{"formula": "bcc Fe", "experimental value": "bulk modulus = 168.3 GPa (300 K)", "xc": "DFT (PBEsol)", "B0 [GPa]": 224}